Calculated properties

crystal & system & functional & remark & result \\
\hline
β-Ga2O3 (C2/m) with B on 1.67% of the Ga sites (6.3×10²⁰ cm⁻³) & periodic array of neutral dopants, site beside 4 O, at the undoped r2SCAN lattice, a competing form, site symmetry m & r2SCAN & not checked against measurements & energy relative to the preferred form with site symmetry m 0.13 eV; average B nearest-neighbor distance 1.534 Å; shortest B nearest-neighbor distance 1.510 Å; max. B NN distance 1.596 Å; B off-centering distance 0.05 Å \\
P63mc ZnO containing 2.6×10²¹ cm⁻³ of Ti_Zn substitutional defects (6.25% of Zn sites) & periodic array of neutral dopants, at the undoped r2SCAN lattice, a competing form, site symmetry 3m & r2SCAN & not checked against measurements & energy relative to the preferred form with site symmetry m 0.12 eV; average Ti nearest-neighbor distance 1.946 Å; shortest Ti nearest-neighbor distance 1.944 Å; max. Ti NN distance 1.950 Å; Ti off-centering distance 0.06 Å; net magnetisation per impurity atom 1.06 μB \\
P63mc AlN containing 3.0×10²¹ cm⁻³ of C_Al substitutional defects (6.25% of Al sites) & periodic array of neutral dopants, at the undoped r2SCAN lattice, a competing form, site symmetry 3m & r2SCAN & not checked against measurements & energy relative to the preferred form with site symmetry m 1.05 eV; average C nearest-neighbor distance 1.721 Å; shortest C nearest-neighbor distance 1.415 Å; max. C NN distance 2.640 Å; C off-centering distance 0.47 Å; net magnetisation per impurity atom 1 μB \\
MoS2 (2H polytype, P63/mmc) containing 5.8×10²⁰ Br atoms per cm³ on 1.56% of its S lattice sites & bulk layered crystal, periodic array of neutral dopants, at the undoped r2SCAN+rVV10 lattice, a competing form, site symmetry 3m & r2SCAN+rVV10 & not checked against measurements & energy relative to the preferred form with site symmetry m 0.04 eV; average Br nearest-neighbor distance 2.633 Å; Br off-centering distance 0.28 Å; net magnetisation per impurity atom 0.89 μB \\
β-Ga2O3 (C2/m) with W on 4.17% of the Ga sites (1.6×10²¹ cm⁻³) & periodic array of neutral dopants, site beside 6 O, at the undoped r2SCAN lattice, lowest competing form, site symmetry m & r2SCAN & not checked against measurements & energy relative to the preferred form with site symmetry m 1.09 eV; average W nearest-neighbor distance 2.045 Å; shortest W nearest-neighbor distance 1.937 Å; max. W NN distance 2.138 Å; W off-centering distance 0.02 Å \\
4H-SiC (P63mc) with O on 2.78% of the Si sites (1.3×10²¹ cm⁻³) & periodic array of neutral dopants, site beside 4 C (hexagonal), at the undoped r2SCAN lattice, lowest competing form, moved to the site beside 4 C (quasi-cubic), site symmetry m & r2SCAN & not checked against measurements & energy relative to the preferred form with site symmetry m 0.00 eV; average O nearest-neighbor distance 1.999 Å; shortest O nearest-neighbor distance 1.546 Å; max. O NN distance 2.450 Å; O off-centering distance 0.46 Å; net magnetisation per impurity atom 2 μB \\
β-Ga2O3 (C2/m) with Mn on 8.33% of the Ga sites (3.2×10²¹ cm⁻³) & periodic array of neutral dopants, site beside 6 O, at the undoped r2SCAN lattice, lowest competing form, site symmetry 1 & r2SCAN & not checked against measurements & energy relative to the preferred form with site symmetry m -0.01 eV; average Mn nearest-neighbor distance 2.020 Å; shortest Mn nearest-neighbor distance 1.912 Å; max. Mn NN distance 2.217 Å; Mn off-centering distance 0.02 Å; net magnetisation per impurity atom 4 μB \\